Computed values

DFT-r2SCAN predicts that wurtzite CdO (No. 186) has an E_f of -1.18 eV atom⁻¹. As measured, CdO (monteponite, Fm-3m) has a formation enthalpy of -61.7 kcal/mol (298 K).
DFT-PBEsol predicts that tetragonal HfSeN2S (No. 119) (remark: doubtful) has an E_f of -0.16 eV atom⁻¹.